formula, case, method, "near-Fermi-level density of states (DOS, window half-width ≈ 0.2 eV) [states/eV per atom]", interlayer binding energy of the bilayer [J/m²]
tantalum disulphide, "free-standing 2D crystal, bilayer, 180° twist, S on top of S", rev-vdW-DF2, 0.756, 0.276